Simulation summary

Rb2PtS2(001) surface in Immm, outermost layer Rb, subsurface PtS2 by r²SCAN+rVV10 (remark: The ionisation energy lies outside the usual range, so it may be wrong) → surface energy σ 0.56 J/m²
LuTiSi in P4/nmm, (100) surface, ending in LuTiSi over LuTiSi by DFT (r2SCAN) → surface energy σ 1.79 J/m²
NbO2(10-1) surface in P2_1/c, outermost layer O, subsurface O and Nb by DFT (r2SCAN) → surface energy σ 1.22 J/m²
K2AgTaS4(001) surface in Fddd, outermost layer K, subsurface 2 S by r²SCAN+rVV10 → surface energy σ 0.21 J/m²
Ca2ZnAsN(100) surface in P2_1/m, outermost layer CaN, subsurface Ca by DFT (r2SCAN) → surface energy σ 0.78 J/m²
K2Cu(CO3)2(010) surface in Fdd2, outermost layer O, subsurface O, a half layer of C and KO by DFT (r2SCAN) → surface energy σ 0.40 J/m²
Ba8PdO2(110) surface in C2/m, outermost layer Ba, subsurface Ba and O by r²SCAN+rVV10 → surface energy σ 0.32 J/m²
MgB4(001) surface in Pnma, outermost layer 2 B, subsurface MgB2 by DFT (r2SCAN) → surface energy σ 2.46 J/m²
perovskite SrHfS3(001) surface in Pnma, outermost layer 2 S, subsurface S by DFT (r2SCAN) → surface energy σ 0.68 J/m²
TaMo2O6(100) surface in P4_2nm, outermost layer 3 O, subsurface TaMo2 by r²SCAN+U → surface energy σ 1.43 J/m²
AuRhS2(11-20) surface in R-3m, outermost layer AuRhS2, subsurface AuRhS2 by DFT (r2SCAN) → surface energy σ 0.90 J/m²
CrPSe3S(111) surface in C2/m, outermost layer Se, subsurface CrS by r²SCAN+rVV10 → surface energy σ 0.32 J/m²
Hg2SnS2Br2(100) surface in P2_1/c, outermost layer Br, subsurface Hg by r²SCAN+rVV10 → surface energy σ 0.30 J/m²
BeGeAsP(011) surface in I2_12_12_1, outermost layer a half layer of As, subsurface Ge by DFT (r2SCAN) → surface energy σ 1.25 J/m²
ordered HgGeAs0.5P1.5(100) surface in C2, outermost layer a half layer of P, subsurface HgGe by DFT (r2SCAN) → surface energy σ 0.66 J/m²
AuIn5Te8(100) surface in C2, outermost layer 2 Te (out of InTe2), subsurface In (out of InTe2) and Te by r²SCAN+rVV10 → surface energy σ 0.40 J/m²
VNiP(100) surface in Pnma, outermost layer V, subsurface Ni by DFT (r2SCAN) → surface energy σ 2.17 J/m²
double perovskite Sr2YOsO6(010) surface, outermost layer O, subsurface O and Sr by DFT (r2SCAN) → surface energy σ 1.45 J/m²
β-cristobalite SiO2(100) surface in Fd-3m, outermost layer a half layer of O, subsurface Si by DFT (r2SCAN) → surface energy σ 1.94 J/m²; vs experiment: SiO2 (phase not stated): mean surface energy = 0.2577 J/m² (powder, filler surface in air, sum of dispersion and polar components, gravimetric wetting measurement)
MnVSbO6(010) surface in Pbcn, outermost layer 2 O, subsurface Mn by r²SCAN+U → surface energy σ 0.66 J/m²
double perovskite Pb2MgTeO6(110) surface in Fm-3m, outermost layer 2 O, subsurface Pb2MgTeO2 by DFT (r2SCAN) → surface energy σ 0.90 J/m²
Ba2In(001) surface in Pnma, outermost layer Ba, subsurface In by DFT (r2SCAN) → surface energy σ 0.42 J/m²
Bi3O5(110) surface in C2/m, outermost layer O, subsurface Bi by DFT (r2SCAN) → surface energy σ 0.52 J/m²
Zr2CuSb3(001) surface in P-4m2, outermost layer Sb, subsurface Zr by DFT (r2SCAN) → surface energy σ 0.68 J/m²